{"formula": "nickel monoaluminide", "sg": "Pm-3m", "case": "nitrogen atoms inserted at random interstitial positions, 2.8 per 100 lattice sites", "xc": "PBEsol", "crystallographic density Dx [g/cm^3]": 6.00, "volume change relative to the perfect crystal with the same number of lattice sites (uncertainty at least 0.5 percentage points) [%]": 2.4}
{"formula": "P21/c HfO2 with 6.25% of the cations replaced by Sn", "case": "stress-free, one quasi-random Hf30Sn2O64 cell", "xc": "r2SCAN+rVV10", "volumetric mass density [g/cm^3]": 10.015, "effective infrared-active mode frequency [1/cm]": 345}
{"formula": "solid Ni(C13H15)2 (C13H15 has SMILES CC(C)(C)[c-]1ccc2ccccc21)", "case": "molecular crystal, space group P-1, 2 formula units per primitive cell", "xc": "rev-vdW-DF2", "remark": "the crystal's structure is less sure, from a coarse mesh", "mass per unit volume [g/cm^3]": 1.333}
{"formula": "La/Ta co-substituted ZrO2 (monoclinic, P21/c) with cation fractions of 3.12% and 3.12%, respectively", "case": "stress-free, one quasi-random Zr30LaTaO64 cell", "xc": "r2SCAN+rVV10", "volumetric mass density [g/cm^3]": 6.012, "effective infrared-active mode frequency [1/cm]": 341}
{"formula": "solid Mo(C5H4tBu)2(S2)", "case": "molecular crystal, space group P21/c, 4 formula units per primitive cell", "xc": "rev-vdW-DF2", "mass per unit volume [g/cm^3]": 1.522, "lattice parameter (unique axis) [Å]": 13.721}
{"formula": "solid Ta(C7H7)(C5H4Me) (C7H7 has SMILES C1=CC=C[CH-]C=C1)", "case": "molecular crystal, space group P21/c, 4 formula units per primitive cell", "xc": "rev-vdW-DF2", "mass per unit volume [g/cm^3]": 2.261, "lattice parameter (unique axis) [Å]": 8.042}
{"formula": "ZrN", "sg": "Fm-3m", "case": "randomly placed C atoms on N sites, 5.8 per 100 lattice sites, or 12% of the N sites", "xc": "PBEsol", "crystallographic density Dx [g/cm^3]": 7.31, "volume change relative to the perfect crystal with the same number of lattice sites (uncertainty at least 0.5 percentage points) [%]": 1.0}
{"formula": "AlN (wurtzite), Mg content 12.5% and Hf content 12.5% of cation sites", "case": "stress-free, one quasi-random Al36Mg6Hf6N48 cell", "xc": "r2SCAN+rVV10", "volumetric mass density [g/cm^3]": 4.441, "effective frequency of polar phonons polarized perpendicular to c [1/cm]": 627, "effective IR-active phonon frequency for E ∥ c [1/cm]": 506}
{"formula": "solid SbI3", "case": "molecular crystal, space group R-3, 2 formula units per primitive cell", "xc": "rev-vdW-DF2", "remark": "the crystal's bond lengths may be wrong, to judge by measurements", "mass per unit volume [g/cm^3]": 4.998, "lattice constant a [Å]": 7.465, "lattice constant c [Å]": 20.754, "lowest zone-center optical phonon frequency [1/cm]": 33}
{"formula": "wurtzite Al0.67Sc0.33N doped with Hf (6.25% of cation sites), charge-compensated by cation vacancies (2.08% of cation sites)", "case": "stress-free, one quasi-random Al28Sc16Hf3N48 cell", "xc": "r2SCAN+rVV10", "volumetric mass density [g/cm^3]": 3.954, "effective frequency of polar phonons polarized perpendicular to c [1/cm]": 599, "effective IR-active phonon frequency for E ∥ c [1/cm]": 466}
{"formula": "Ce-doped tetragonal ZrO2 (P42/nmc) with 6.25% of the cation sites substituted", "case": "clamped to the polar phase's (111) plane at +1% biaxial strain, in its own lowest orientation, one quasi-random Zr30Ce2O64 cell", "xc": "r2SCAN+rVV10", "volumetric mass density [g/cm^3]": 6.100, "effective infrared-active mode frequency [1/cm]": 196}
{"formula": "polar Pca2₁ orthorhombic HfO2", "case": "(101) film at -1% biaxial strain", "xc": "r2SCAN+rVV10", "volumetric mass density [g/cm^3]": 10.681, "effective infrared-active mode frequency [1/cm]": 319}
{"formula": "monoclinic (P21/c) Hf0.5Zr0.5O2 with Ce on 6.25% of the cation sites", "case": "clamped to the polar phase's (001) plane at 0% biaxial strain, in its own lowest orientation, one quasi-random Hf15Zr15Ce2O64 cell", "xc": "r2SCAN+rVV10", "volumetric mass density [g/cm^3]": 7.959, "effective infrared-active mode frequency [1/cm]": 341}
{"formula": "HfO2 (polar orthorhombic Pca2₁) doped with Sr on 6.25% of the cation sublattice and charge-balanced by vacancies on 3.12% of O sites", "case": "(001) film at 0% biaxial strain, one quasi-random Hf30Sr2O62 cell", "xc": "r2SCAN+rVV10", "volumetric mass density [g/cm^3]": 10.065, "effective infrared-active mode frequency [1/cm]": 299}
{"formula": "monoclinic Hf0.5Zr0.5O2, space group P21/c, doped with calcium (3.12% of cation sites) and containing 1.56% compensating oxygen vacancies", "case": "clamped to the polar phase's (111) plane at +3% biaxial strain, in its own lowest orientation, one quasi-random Zr16Hf15CaO63 cell", "xc": "r2SCAN+rVV10", "volumetric mass density [g/cm^3]": 7.873, "effective infrared-active mode frequency [1/cm]": 334}
{"formula": "Re2Al", "sg": "I4/mmm", "case": "randomly located aluminum vacancy defects (V_Al), 6.2 per 100 lattice sites, or 19% of the Al sites", "xc": "PBEsol", "remark": "a cell changed shape, which a film might not allow", "crystallographic density Dx [g/cm^3]": 15.8, "volume change relative to the perfect crystal with the same number of lattice sites (uncertainty at least 0.5 percentage points) [%]": -2.1}
{"formula": "monoclinic ZrO2, space group P21/c, doped with barium (6.25% of cation sites) and containing 3.12% compensating oxygen vacancies", "case": "clamped to the polar phase's (111) plane at 0% biaxial strain, in its own lowest orientation, one quasi-random Zr30Ba2O62 cell", "xc": "r2SCAN+rVV10", "remark": "the monoclinic phase is strongly distorted", "volumetric mass density [g/cm^3]": 6.160, "effective infrared-active mode frequency [1/cm]": 323}
{"formula": "wurtzite AlN doped with 16.7% Y on the cation sites", "case": "(0001) film at -1% biaxial strain, one quasi-random Al40Y8N48 cell", "xc": "r2SCAN+rVV10", "volumetric mass density [g/cm^3]": 3.776, "effective frequency of polar phonons polarized perpendicular to c [1/cm]": 610, "effective IR-active phonon frequency for E ∥ c [1/cm]": 533}
{"formula": "tantalum nitride", "sg": "P-6m2", "case": "randomly distributed Al_Ta substitutional defects, 11.8 per 100 lattice sites, or 24% of the Ta sites", "xc": "PBEsol", "crystallographic density Dx [g/cm^3]": 12.7, "volume change relative to the perfect crystal with the same number of lattice sites (uncertainty at least 0.5 percentage points) [%]": -2.1}
{"formula": "Ga/Nb co-substituted ZrO2 (monoclinic, P21/c) with cation fractions of 3.12% and 3.12%, respectively", "case": "stress-free, one quasi-random Zr30GaNbO64 cell", "xc": "r2SCAN+rVV10", "volumetric mass density [g/cm^3]": 5.844, "effective infrared-active mode frequency [1/cm]": 345}
{"formula": "boron-doped amorphous silica (4 B per 15 Si, Si30B8O72 supercell)", "case": "over 5 cells of 110 atoms", "xc": "r2SCAN+rVV10", "remark": "the glass is a bond-switching model", "density [g/cm³]": 2.19}
{"formula": "tetragonal (P42/nmc) Hf0.5Zr0.5O2 with La on 6.25% of the cation sites, Sc on 6.25% of the cation sites and compensating vacancies on 3.12% of the O sites", "case": "stress-free, one quasi-random Hf14Zr14La2Sc2O62 cell", "xc": "r2SCAN+rVV10", "remark": "the tetragonal cell is distorted, and is tetragonal only on average", "volumetric mass density [g/cm^3]": 7.895, "effective infrared-active mode frequency [1/cm]": 244}
{"formula": "MgAl2O4 (amorphous)", "xc": "r2SCAN+rVV10", "remark": "a learned potential made the glass", "mass density (ρm) [g/cm^3]": 3.11}
{"formula": "tetragonal ZrO2 (P42/nmc) with cation sites 6.25% occupied by La and O sites 1.56% vacant for compensation and 3.12% vacant uncompensated", "case": "stress-free, one quasi-random Zr30La2O61 cell", "xc": "r2SCAN+rVV10", "volumetric mass density [g/cm^3]": 6.073, "effective infrared-active mode frequency [1/cm]": 213}
{"formula": "polar Pca2₁ orthorhombic Hf0.5Zr0.5O2", "case": "(011) film at 0% biaxial strain, one quasi-random Hf16Zr16O64 cell", "xc": "r2SCAN+rVV10", "volumetric mass density [g/cm^3]": 8.269, "effective infrared-active mode frequency [1/cm]": 310}
{"formula": "monoclinic ZrO2, space group P21/c, doped with gallium (6.25% of cation sites) and containing 1.56% compensating oxygen vacancies", "case": "clamped to the polar phase's (001) plane at +3% biaxial strain, in its own lowest orientation, one quasi-random Zr30Ga2O63 cell", "xc": "r2SCAN+rVV10", "volumetric mass density [g/cm^3]": 5.677, "effective infrared-active mode frequency [1/cm]": 339}
{"formula": "polar orthorhombic ZrO2 (space group Pca2_1) with 6.25% of the cations replaced by Al and 6.25% by Ta", "case": "(001) film at -2% biaxial strain, one quasi-random Zr28Al2Ta2O64 cell", "xc": "r2SCAN+rVV10", "volumetric mass density [g/cm^3]": 6.369, "effective infrared-active mode frequency [1/cm]": 321}
{"formula": "polar orthorhombic (Pca21) Hf0.5Zr0.5O2 with B on 12.5% of the cation sites and compensating vacancies on 3.12% of the O sites", "case": "stress-free, one quasi-random Hf14Zr14B4O62 cell", "xc": "r2SCAN+rVV10", "volumetric mass density [g/cm^3]": 7.477, "effective infrared-active mode frequency [1/cm]": 305}
{"formula": "ferroelectric Pca21-phase ZrO2 with uncompensated V_O (3.12% of O sites)", "case": "(001) film at +2% biaxial strain, Zr32O62 cell", "xc": "r2SCAN+rVV10", "volumetric mass density [g/cm^3]": 5.849, "effective infrared-active mode frequency [1/cm]": 292}
{"formula": "solid Y(C12H19N2)(C5H5)2 (C12H19N2 has SMILES CC(C)[N-]C(NC(C)C)=C1C=CC=C1)", "case": "molecular crystal, space group P21/c, 4 formula units per primitive cell", "xc": "rev-vdW-DF2", "mass per unit volume [g/cm^3]": 1.383, "lattice parameter (unique axis) [Å]": 14.894}
{"formula": "wurtzite GaN doped with 8.33% Lu on the cation sites", "case": "(0001) film at -2% biaxial strain, one quasi-random Ga44Lu4N48 cell", "xc": "r2SCAN+rVV10", "volumetric mass density [g/cm^3]": 6.754, "effective frequency of polar phonons polarized perpendicular to c [1/cm]": 569, "effective IR-active phonon frequency for E ∥ c [1/cm]": 536}
{"formula": "P21/c Hf0.5Zr0.5O2 co-doped with 12.5% Al and 6.25% Ge on the cation sublattice, charge-compensated by vacancies on 3.12% of O sites", "case": "stress-free, one quasi-random Hf13Zr13Al4Ge2O62 cell", "xc": "r2SCAN+rVV10", "volumetric mass density [g/cm^3]": 7.300, "effective infrared-active mode frequency [1/cm]": 329}